DFT results

- VZn (Cmmm, No. 65): r2SCAN volume per atom 13.6 A^3/atom
- Ir2MnO5 (Cc, No. 9): r2SCAN+U volume per atom 10.6 A^3/atom